Calculated properties

r2SCAN gives Cu1 Ir1 Ti2 [P2_1/m, No. 11] (fixed Ti2CoCu cell) an electronic density of states near the Fermi level (within about 0.2 eV) of 0.810 states/eV per atom. PBE predicts that As2 Au2 Sr1 [P4/nmm, No. 129] has an electronic density of states near the Fermi level (within about 0.2 eV) of 0.374 states/eV per atom. rev-vdW-DF2 gives ordered Ta0.5Nb0.5Te2 [P-6m2, No. 187] an atomic volume of 26.9 Å³ per atom. PBE predicts that Ca5 Cd1 O6 [Cm, No. 8] has a computed minimum direct energy gap of 2.527 eV. PBEsol gives O13 Pb4 Sb2 Zr2 [Imm2, No. 44] (pressurized to 9 GPa) an orientationally averaged effective hole mass (harmonic average) of 0.818 mₑ. r2SCAN gives Hf2ZrTiSi4 [Pm] (+1.5% biaxial strain in the (001) plane) an electronic density of states near the Fermi level (within about 0.2 eV) of 0.250 states/eV per atom, a strain-induced change in total energy of 6.488 meV/atom and an average in-plane stress (tensile positive) of 4.174 GPa. PET-MAD-S 1.6+D3(BJ) (machine-learned potential) gives Ge1 Mg2 N4 Sn1 [Pc, No. 7] (+1.5% isotropic strain within the (100) plane) an atomic volume of 13.0 Å³ per atom. PBE predicts that Ge1 N8 Si4 Sn1 [Pm, No. 6] (+1.6% isotropic strain within the (001) plane) (remark: doubtful) has a strain-induced change in total energy of 5.794 meV/atom. LDA gives YGaN2 [Pmc21] a me* of 0.25 mₑ. HSE06 gives Cd1 Pb1 Te2 [C2/m, No. 12] (-1% isotropic strain within the (001) plane) a computed band-gap energy of 0.37 eV. PBEsol gives Ga3AlP3As [R3m] (+2% biaxial strain in the (0001) plane) an a-axis length of 3.965 angstrom, a cell length c of 37.77 angstrom, a ρ of 3.914 g cm⁻³, a mean nearest-neighbour distance of 2.376 angstrom, a shortest As nearest-neighbour distance of 2.438 angstrom and a longest As–X distance (X = first-shell neighbor) of 2.452 angstrom. PBE+D3(BJ) predicts that ordered PtSe1.5Te0.5 [P-3m1, No. 164] has an E_form of -0.37 eV atom⁻¹. SevenNet-l3i5 (machine-learned potential) predicts that MgSe2O5 [C2/c] (remark: without LO-TO splitting) has a highest Γ-point phonon frequency of 832 cm⁻¹. PBEsol predicts that ordered Sn0.5Si0.5O2 [P2_1/c, No. 14] ([100] axis strained uniaxially by +1%) has a longest Si–X distance (X = first-shell neighbor) of 1.890 angstrom and an average strain perpendicular to the loading direction of -0.265 %. PBE predicts that orthorhombic NaOH ([010] axis strained uniaxially by -3%) has a min. optical phonon freq. at Γ (imag. as negative) of -279.2 cm⁻¹. PET-OMat-S (machine-learned potential) gives ordered Sn0.0625Ge0.3125Si0.625 [P1, No. 1] ([010] axis strained uniaxially by -1.2%) an atomic volume of 22.0 Å³ per atom.